First-principles data

low-density a-InGaZnO4 (ρ = 5.53 g/cm³), In atom (neighbours O at 2.04, 2.15, 2.17, 2.21 and 2.26 Å; nearest metal In at 3.07 Å; 4.82 Å from the defect) at an O vacancy (charge +1; the missing O was bonded to 1 In and 2 Ga; nearest metals Ga at 1.7 Å, In at 1.8 Å, Ga at 2.5 Å, Zn at 3.4 Å and In at 3.4 Å); r²SCAN (remark: not checked against measurements; a learned potential made the glass; this method's Ga and In couplings were 30 to 70% too small in two measured radicals; the isotropic part lacks core polarization; this form is never the stable one in HSE06); a_iso(¹¹⁵In) 139 MHz; ¹¹⁵In hyperfine interaction along the principal axis of weakest coupling 135 MHz; principal value of A(¹¹⁵In) with the second-largest magnitude 135 MHz; principal ¹¹⁵In hyperfine coupling constant of greatest magnitude 147 MHz